DFT results

formula	space group	case	method	calculated smallest direct gap [eV]
SnGe3Se3Te	Pm	-0.8% biaxial strain in the (001) plane	LC-ωPBE	4.444